1. tetragonal Ba2PbSnO6 (barium lead tin oxide) [#123], -0.75% strain applied along the [100] axis: DFT (PBE) (remark: doubtful) density of states within about 0.2 eV of the Fermi level 0.052 states/eV per atom
2. CuInTe2 [R3m]: optB88-vdW density of states within about 0.2 eV of the Fermi level 0.161 states/eV per atom, mean Fermi velocity 3.780 10⁵ m/s
3. tetragonal LiAu2Sb2 (lithium gold antimonide) [#139], at a pressure of 1 GPa: r2SCAN meta-GGA density of states within about 0.2 eV of the Fermi level 0.228 states/eV per atom
4. monoclinic Ru-Co-Ni compound RuCoNi [#11], (100) biaxial strain, ε = +0.5%: DFT (PBE) density of states within about 0.2 eV of the Fermi level 1.446 states/eV per atom, spin polarisation near the Fermi level -16.67 %, largest spin moment on one atom 1.101 μB